Within r2SCAN+rVV10, the band of the Si-O stretch of O bonded to Si and Zn (one mode per cell) at the reacting site after the step O-SiMe3* + ZnEt2 → O-ZnEt* + SiMe3Et (earlier: SiMe3(NMe2) binds at O-H and loses NMe2 as HNMe2) on α-cristobalite SiO2(101) with 4.9 single silanols per nm² (1.6 nm² cell) (remark: the product may have lower forms) is found to have an average bond length for the stretching mode of 1.582 Å and a Cartesian spring constant between the bonded atoms along the internuclear axis of 33.2 eV/Å².
Within r2SCAN+rVV10//rev-vdW-DF2, Ta(CH3)3Cl2 on the C2H5-modified Al3Ta(110) slab (aluminum termination, initial C2H5 surface density 5.0 per nm²) (supercell area of 1.4 nm²) (remark: the same calculation in rev-vdW-DF2 missed its lab check on clean surfaces) is found to have an adsorption energy, with more negative values meaning stronger binding of -0.47 eV.
Within RPBE//rev-vdW-DF2, SiH3SiH2(ads) on Rh(211) at a preadsorbed hfac coverage of 1.7 nm⁻² (1.78 nm² cell, hfac: hexafluoroacetylacetonate) (remark: the same calculation in rev-vdW-DF2 missed its lab check on clean surfaces; the layer rearranges into a higher form than its reference, and a lower one may exist; an adsorbate has partly split; an adsorbed state may be short-lived; the layer has a lower arrangement that the search missed; the search may have missed a lower arrangement of the layer) is found to have a formation energy relative to SiH4(g) and H2(g) of -1.31 eV.
Within HSE06, an interstitial O atom near the interface of a SiO2 layer on Si(111) (0.4 Å into the Si from interface 2, bonded to 2 Si at charge 0, Fermi level at the VBM of Si, against O2 molecules) (remark: one site in one model; not checked against measurements) is found to have a defect formation energy in charge state 0 of -3.55 eV.
The N self-interstitial neighboring interstitial H (N(i)–H(i)) in wurtzite gallium(III) nitride (N↑ − N↓ equivalent to 1 μB at q = +1 and 0 μB at q = 0) was studied in r²SCAN (remark: such values missed their lab check), where its E(q = +1, Req of q = 0) − E(q = +1, Req of q = +1) equals 0.90 eV, its SHR in charge state +1, from the geometry of charge state 0 equals 24, its effective phonon energy at charge +1, +1/0 configuration coordinate equals 34 meV, its E(q = 0, Req of q = +1) − E(q = 0, Req of q = 0) equals 0.76 eV, its SHR in charge state 0, from the geometry of charge state +1 equals 20 and its effective phonon energy at charge 0, +1/0 configuration coordinate equals 35 meV.
gallium substituting for hafnium near the interface of amorphous HfO2 on amorphous In3GaZn2O8 (site in the amorphous HfO2 film, 1.2 Å off interface 2, CN = 6 (O)) was studied in TASK (remark: one site in one model; shallow levels aren't counted), where its most stable defect charge state with the Fermi energy at the amorphous In3GaZn2O8 valence-band edge equals 1 e and its defect charge state with the Fermi level at the conduction band edge of amorphous In3GaZn2O8 equals -1 e.
Within ωB97M-V/C-PCM//B3LYP-D4 with no outer waters, the aqueous equilibrium [Zn(C2H4NO2)2(H2O)2] + C2H4NO2⁻ ⇌ [Zn(C2H4NO2)3]⁻ + 2 H2O (ligand, in any protonation state: glycinate) (remark: the same calculation in ωB97M-V/SMD missed its lab check) is found to have a log10 of the association constant at 25 °C of 10.1.
Within PBEsol on HSE06 geometries, Ca on Y's site next to a vacancy of O in cubic Y2O3 (space group Ia-3) (charge 0, spin 1/2, on the Y site with 6 O at a mean 2.28 Å, about C1 symmetry, nucleus: Y with 5 O at 2.17 to 2.31 Å, 3.71 Å from the atom with the most spin) is found to have a spin density integrated over the atom's Voronoi cell of 0.127 electrons.
Within LAK on r2SCAN geometries, an O atom (bonded to 3 Ga; 3.31 Å from the defect) at interstitial H (charge -1; as a hydroxyl; nearest metals Ga at 2.3 Å, Ga at 2.5 Å, Ga at 2.5 Å, Zn at 3.0 Å and Zn at 3.5 Å) in amorphous ternary oxide containing gallium and zinc in a mole ratio of 1 to 2 (remark: such values missed their lab check; a learned potential made the glass; metals trap two of the electrons, and in HSE06 such forms are almost never as stable as charge +1) is found to have a ¹⁷O C_Q of 5.73 MHz.
An O atom (bonded to 3 In and 1 Zn; 3.13 Å from the defect) at an O vacancy (charge 0; the missing O was bonded to 2 In and 1 Ga; nearest metals In at 1.4 Å, Ga at 1.8 Å, In at 2.9 Å, In at 3.3 Å and Zn at 3.5 Å) in amorphous In-Ga-Zn oxide (In:Ga:Zn = 3:1:1) was studied in r²SCAN (remark: such values missed their lab check; a learned potential made the glass; includes a lasting rearrangement of the glass), where its ¹⁷O C_Q equals 2.48 MHz and its electric field gradient asymmetry parameter equals 0.33.
Within rev-vdW-DF2, the band of the Si-N stretch of NH2 bonded to Si (mixed with the motion of the slab's own bonds; 6 modes per cell) at the reacting site before the step N-MoF5* + N2H4 → N-MoF4(NHNH2)* + HF (earlier: MoF6 binds at N-H and loses F as HF; one surface proton had also moved) on β-Si3N4(0001) with 6.0 NH2 and 6.0 NH per nm² (1.5 nm² cell) is found to have an average bond length for the stretching mode of 1.726 Å.
Within HSE06, V_O defect in the interface region of a-ZrO2 on a-SiO2 (site in the amorphous SiO2 film, 1.4 Å off interface 2, bonds to 2 silicon and 1 zirconium) (remark: one site in one model) is found to have a spin-only total magnetic moment of the supercell, charge state -1 of 1 Bohr magnetons, a shortest interatomic distance across the vacant site, Si-Zr, for charge state q = -1 of 2.79 Å and a largest atomic Hirshfeld spin population, on Zr, charge state -1 of 0.71 Bohr magnetons.
Within r2SCAN ΔSCF, an O atom (bonded to 3 Al at 1.71 to 1.91 Å; 2.6 Å from the defect's centre; 5.3 Å into the amorphous Al2O3 from the electrode's outer plane) at an O vacancy (3.8 Å into the amorphous Al2O3 from the electrode's outer plane) in a stack of amorphous Al2O3 film with W(110) top and bottom electrodes and 6.2 × 10¹⁴ cm⁻² of extra oxygen (remark: atoms' shifts narrowly missed their lab check; one small model of the interface; the stack has a lower, rebuilt form; includes a wider rearrangement of the stack; a lower structure may be missing; the oxide's binding energies are probably too high) is found to have an O 1s core-electron binding energy (CEBE) from the Fermi level, with one-line calibration to experiment of 532.60 eV.
A kink in a step parallel to the [1-11] direction on the (110) facet of ruthenium aluminide (RuAl) (space group Pm-3m, No. 221) (no reconstruction, vicinal (10 7 -2) cell with kinks every 12.0 Å along the step and 8.9 Å terraces, kink holding 0.5 more Al atoms than bulk plus terraces, Al with coordination number 7 at a 3.09 Å cutoff) was studied in PBEsol, where its displacement Δz from the ideal bulk site along the outward normal of the vicinal surface equals -0.15 Å and its average change from bulk in the lengths of bonds to neighboring atoms equals -2.7 %.
Within PBEsol ΔSCF on r2SCAN+rVV10 geometries, a surface Ti atom (bonded to 5 O, and to F of the adsorbate; 0.7 Å below the adsorbate-free surface's top heavy atom) beside intact adsorbed XeF2 on clean (101)-oriented anatase-type TiO2 surface (at a coverage of 0.86/nm²) (remark: its lab check passed, but had no case like this; its calibration, in a metal, may not carry over; at best metastable, as a reacted form is lower; less sure for a transition metal in a compound) is found to have a Ti 2p3/2 core-level binding energy (CLBE, from the surface's pre-adsorption vacuum level, aligned to one measured peak) of 463.05 eV.
polar orthorhombic ZrO2 (space group Pca2_1) with 3.12% of the cations replaced by Ba and 6.25% by Ta (zero pressure, single Zr29Ta2BaO64 SQS realization, uniform (no nucleation or domain walls) switching via Pbcm with through-plane O displacement past the cations) was studied in LDA (remark: not checked against measurements), where its polarization switching barrier equals 117.3 meV per formula unit, its ΔE between final and initial polarization states, E_final − E_initial, with dopants kept on their original sites equals 0.7 meV per formula unit and its Psp (half the switching charge along c) equals 65.5 μC cm⁻².
Within HSE06, Ta on the Zr site neighboring Si on the Zr site (TaZr–SiZr) in monoclinic zirconium dioxide (charge 0, spin 1/2, about C1 symmetry, nucleus: Si with 3 O at 1.66 to 1.69 Å, part of the defect and with the most spin) (remark: this charge is never the stable one; the isotropic part lacks core polarization) is found to have a Si-29 contact hyperfine constant of -1624 MHz and an anisotropic part b of the silicon-29 hyperfine interaction (where A∥ = a + 2b) of -60.3 MHz.
Within r²SCAN, O on N's site next to a vacancy of Al in wurtzite AlN (space group P63mc) (charge -1, C1 but nearly Cs symmetry, atom: the defect's O, with 3 Al as neighbours) is found to have an ωE (stiffest axis, all other atoms clamped) of 622 cm^-1, a single-atom vibrational frequency along the axis of intermediate stiffness with all other atoms frozen of 593 cm^-1 and an Einstein-oscillator wavenumber ν̃_E for one atom vibrating along its axis of smallest force constant in an otherwise rigid lattice of 374 cm^-1.
[Zr(C6H5O3)(OH)3(H2O)]⁰(aq) (distorted octahedral, singlet, ligand bound by 1 carbonyl O and 1 phenolic O; ligand, in any protonation state: maltolate) was studied in B3LYP-D4/C-PCM with no outer waters, where its r(Zr–O_phenolic) equals 2.143 Å, its bond length between Zr and the ligand's carbonyl O equals 2.268 Å, its shortest Zr–OH bond length equals 2.009 Å, its longest Zr–O(hydroxo) distance equals 2.020 Å and its bond length R(Zr–OH₂) equals 2.387 Å.
Within r2SCAN on HSE06 geometries, a Mg vacancy neighboring Ga on the Mg site (VMg–GaMg) in periclase (magnesia) (charge 0, spin 1/2, about Cs symmetry, nucleus: Ga with 6 O at 1.95 to 2.13 Å, part of the defect, 4.6 Å from the atom with the most spin) (remark: HSE06, which gave the structure, may spread the hole too far; the isotropic part lacks core polarization; in a test radical the isotropic part was over 25% off the all-electron value) is found to have an isotropic hf interaction constant a of ⁶⁹Ga of -3.20 MHz and an anisotropic part (A∥ − a_iso)/2 of the ⁶⁹Ga hyperfine interaction of 0.24 MHz.
Within r²SCAN, vanadium on the Si site neighboring Al on the Si site in 4H-silicon carbide (charge-state-specific ground-state geometry) (remark: not checked against measurements) is found to have an Ω_rel at q = 0 of 5.5 Å^3, a dE_f/dε for biaxial strain in the (001) plane, tension positive, q = 0 of -179 meV/%, a dE_f/dε for uniaxial stress ∥ [100] (ε > 0 in tension, q = 0, min. over orientations) of -77 meV/% and a dE_f/dε for uniaxial stress ∥ [100] (ε > 0 in tension, q = 0, max. over orientations) of -69 meV/%.
Within LAK on r2SCAN geometries, an O atom (bonded to 2 Ga and 1 Zn at 1.83 to 1.96 Å) in amorphous Ga-Zn oxide (Ga:Zn = 2:1) (defect-free, quenched sample 6) (remark: such values missed their lab check; a learned potential made the glass) is found to have a ¹⁷O C_Q of 4.85 MHz.
Within r2SCAN-D4/SMD//B3LYP-D4, SiF3–OSiH3 + H3O⁺(aq) (Si–O acid hydrolysis, SiO2 cluster model) (explicit solvation by 2 further H2O, 1 mol dm⁻³ etchant, by an associative mechanism) (remark: this method missed its lab check; probably too high, as the hydronium must stay beside the bond) is found to have a G(reactant complex) − G(separated reactants) at 25 °C of 28.4 kJ mol⁻¹, a relative Gibbs energy of intermediate 1 (adduct, 25 °C, separated reactants = 0) of 56.0 kJ mol⁻¹, a ΔG(TS2, 2 H transfers) vs. separated reactants at 25 °C of 60.0 kJ mol⁻¹, a ΔG(separated reactants → adduct Int2) at 25 °C of 62.4 kJ mol⁻¹ and a ΔG of the product complex vs. separated reactants (25 °C) of 45.8 kJ mol⁻¹.
the gas-phase protolysis InCp + CH3C(O)OH → In(CH3C(O)O) + CpH was studied in PBE0-D3(BJ)//ωB97X-D3(BJ), where its ΔH of reaction at 298 K equals 6.7 kJ mol⁻¹.